binding of the C<sub>3</sub>H<sub>3</sub>N<sub>2</sub>⁻ anion to [Mn(H<sub>2</sub>O)<sub>6</sub>]²⁺ yielding [Mn(C<sub>3</sub>H<sub>4</sub>N<sub>2</sub>)(OH)(H<sub>2</sub>O)<sub>4</sub>]⁺ + H<sub>2</sub>O in water, ligand, in any protonation state: pyrazole by ωB97M-V/SMD//B3LYP-D4 with 12 explicit outer waters (remark: this method missed its lab check; the method's mean absolute error on like measurements is 1.8 log units) → log10 of the binding constant at 25 °C 7.6, standard Gibbs energy of reaction at 25 °C -43.1 kJ/mol